First-principles data

gaseous GeCpCl2, name: dichloro(cyclopentadienyl)germanium | ωB97M-V//ωB97X-D3(BJ) (remark: not checked against measurements) | adiabatic electron affinity (anion optimises to a rearranged structure) 3.50 eV
SiCl3F on Si-terminated h-MoSi2(10-11) | detailed balance with unit sticking on r2SCAN+rVV10//rev-vdW-DF2 (remark: the same calculation in rev-vdW-DF2 missed its lab check on binding energies) | log10(k_des/s⁻¹) at 200 °C 12.2 | log10(k_des/s⁻¹) at 300 °C 12.8 | log10(k_des/s⁻¹) at 400 °C 13.2
amorphous InGaO_x (In/Ga = 1/5), Ga atom (bonded to 4 O at 1.80 to 1.89 Å), defect-free, quenched sample 1 | HSE06 on r2SCAN geometries (remark: such values missed their lab check; a learned potential made the glass) | ⁷¹Ga quadrupolar coupling constant C_Q 20.8 MHz
hydroxylated m-ZrO2(-111), bridging OH coverage 4.5 nm⁻², reaction MoCl5 → MoCl4* + Cl* at a full inhibitor layer of bis(dimethylamino)dimethylsilane (bound by SiMe2(NMe2)2 + H* → SiC4H12N* + C2H7N; 2.3 per nm²), 1.33 nm² cell, gas at 10 Pa | transition-state theory on r2SCAN+rVV10 (remark: not checked against measurements; from a constrained structure, not a true saddle; the reference layer relaxed to a lower form; with estimated vibrations) | log10 A (s⁻¹), reaction from the adsorbed state, 400 °C 12.4 | common logarithm of the forward reaction rate coefficient (per second, from the adsorbed state) at 400 °C -15.2
wurtzite-type AlN with neodymium substituted on 8.33% of the cation sites, stress-free, one quasi-random Al44Nd4N48 cell, single domain | DFT-LDA (remark: not checked against measurements) | stiffness matrix element C11 338 GPa | stiffness matrix element C12 141 GPa | stiffness matrix element C13 117 GPa | stiffness matrix element C33 326 GPa | stiffness matrix element C44 97 GPa
an adlayer of acac on Ni-terminated δ-Ni2Si(100) (axes b < a < c), 1.57 nm² cell, acac: acetylacetonate | rev-vdW-DF2 | work function of the adsorbate-covered surface at 3.2 per nm² 2.93 eV | mean net charge per adsorbate from Bader analysis, coverage 3.2 per nm² -0.86 e | work function of the adsorbate-covered surface at 3.8 per nm² 2.94 eV | mean net charge per adsorbate from Bader analysis, coverage 3.8 per nm² -0.81 e | work function of the adsorbate-covered surface at 4.5 per nm² 3.81 eV | mean net charge per adsorbate from Bader analysis, coverage 4.5 per nm² -0.77 e
Rh (Fm-3m), Mn on Rh's site | r2SCAN + defect scattering theory (remark: the functionals differ widely) | residual resistivity per atomic percent in the dilute limit 2.20 μΩ cm per at.%
amorphous SiO2 with 4.1 OH per 100 Å² of surface, bis(ethylcyclopentadienyl)ruthenium adsorbed on a full inhibitor layer of tris(dimethylamino)(methyl)silane (bound by SiMe(NMe2)3 + H* → SiC5H15N2* + C2H7N; 1.4 per nm²), less one molecule per cell,, 1.45 nm² cell | transition-state theory on HSE06-D3(BJ)//r2SCAN+rVV10 (remark: not checked against measurements; one patch of a glass that a learned potential made; the slab has a lower form; with estimated vibrations) | Arrhenius activation energy of molecular desorption at 250 °C 1.13 eV | log10 of the first-order rate constant for molecular desorption in s⁻¹ at 150 °C 4.7 | log10 of the first-order rate constant for molecular desorption in s⁻¹ at 250 °C 7.3 | log10 of the first-order rate constant for molecular desorption in s⁻¹ at 350 °C 9.1